Computed values

When a neutral Sr interstitial in SrAg3Ga2 (P6/mmm) (36-atom cell) is calculated with TM, the density of electronic states g(E) within roughly 0.4 eV on either side of the Fermi level is 0.443 states/eV per atom. We ran HSE06 on La4Ir3Ga (No. 25) and found that its density of electronic states g(E) within roughly 0.4 eV on either side of the Fermi level is 0.493 states/eV per atom. When Pt2Cu3 (No. 123) is calculated with SCAN, the density of electronic states g(E) within roughly 0.4 eV on either side of the Fermi level is 0.717 states/eV per atom. We ran r2SCAN on Ni7SiAl8 (I4/mmm) (close pair) and found that its density of electronic states g(E) within roughly 0.4 eV on either side of the Fermi level is 0.312 states/eV per atom and its energy of the pair relative to the two isolated defects is 0.118 eV. When Hf2Ti2GeSi7 (No. 5) is calculated with r2SCAN+D3(BJ), the density of electronic states g(E) within roughly 0.4 eV on either side of the Fermi level is 0.307 states/eV per atom. When TlSe-type InGaSe2 (No. 140) is calculated with HSE06, the density of electronic states g(E) within roughly 0.4 eV on either side of the Fermi level is 0.101 states/eV per atom. We ran SG4 on Au8Ag3Ga2 (No. 65) and found that its density of electronic states g(E) within roughly 0.4 eV on either side of the Fermi level is 0.307 states/eV per atom. We ran PBEsol on FeRuP2 (No. 5) and found that its density of electronic states g(E) within roughly 0.4 eV on either side of the Fermi level is 0.592 states/eV per atom, its Hill shear modulus is 61.39 GPa, its polycrystalline Young's modulus (Hill) is 168.5 GPa, its alloy formation enthalpy from the Immm parent compounds RuP and FeP is 51.03 meV/atom, its Hill-averaged Poisson ratio is 0.372 and its longitudinal wave velocity of the polycrystalline aggregate is 6.417 km/s. We ran r2SCAN on a Co substitutional on Rh (CoRh) (6-fold site) in Yb4Rh7Sb6 (No. 229) (1 in every 14 substituted) (remark: doubtful) and found that its density of electronic states g(E) within roughly 0.4 eV on either side of the Fermi level is 1.806 states/eV per atom, its spin polarization near EF is -50.16 % and its net μ_spin per cell is 4.079 Bohr magnetons. We ran HSE06 on RuCo2NiPtAl5 (Amm2) and found that its density of electronic states g(E) within roughly 0.4 eV on either side of the Fermi level is 0.283 states/eV per atom. When a Pb substitutional on Si (PbSi) in ScPd5Si (No. 123) (1 in every 4 substituted) is calculated with BEEF-vdW, the density of electronic states g(E) within roughly 0.4 eV on either side of the Fermi level is 0.222 states/eV per atom. When the neutral Mo vacancy (Vac_Mo) (next to 4 Mo and 4 V) in V2Mo3 (No. 166) (35 atoms per supercell) is calculated with r2SCAN, the density of electronic states g(E) within roughly 0.4 eV on either side of the Fermi level is 0.738 states/eV per atom. When a Be substitutional on Pd (BePd) (next to 2 Pd and 8 Ti) in Ti3Pd5 (No. 123) (20% Be substitution) is calculated with LDA+SOC, the density of electronic states g(E) within roughly 0.4 eV on either side of the Fermi level is 0.566 states/eV per atom. When a Co substitutional on Si (CoSi) (site 7 of 7) in Sn8Si7C (No. 1) (1 in every 14 substituted) is calculated with HSE12s, the density of electronic states g(E) within roughly 0.4 eV on either side of the Fermi level is 0.131 states/eV per atom. We ran r2SCAN on an Au substitutional on Ir (AuIr) in RuIr2Si2 (No. 164) (1 in every 12 substituted) and found that its density of electronic states g(E) within roughly 0.4 eV on either side of the Fermi level is 0.412 states/eV per atom. We ran r2SCAN+SOC on Mg2AuGa2 (C2/m) and found that its density of electronic states g(E) within roughly 0.4 eV on either side of the Fermi level is 0.282 states/eV per atom.